Computed values

DFT (PBE) predicts that rhombohedral Y₃InN₄ in R3̄m has a volume of 14.3 Å³/atom.